Calculated properties

1. inward migration of H at the Si-terminated t-MoSi2(112) surface, 1.2 hydrogen atoms nm⁻², shallow (≤ 2.15 Å) to deeper (2.15–4.3 Å) subsurface site, each the most stable in its range, no quantum tunneling: BEEF-vdW + harmonic transition-state theory on rescaled rev-vdW-DF2 geometries and vibrations (remark: not checked against measurements) log10 of the rate constant in s⁻¹ (200 °C) 10.1, log10 of the rate constant in s⁻¹ (300 °C) 10.6, log10 of the rate constant in s⁻¹ (400 °C) 11.0
2. reaction MoH2Cp2(g) + 5 N2H4(g) → Mo(s) + 10 HCN(g) + 11 H2(g): r²SCAN+rVV10//rev-vdW-DF2 (remark: this method missed its lab check, putting depositions too far uphill) electronic reaction energy 12.44 eV, reaction free energy with each gas at 1 bar (200 °C) -0.62 eV, reaction free energy with each gas at 1 bar (300 °C) -2.74 eV, reaction free energy with each gas at 1 bar (400 °C) -4.89 eV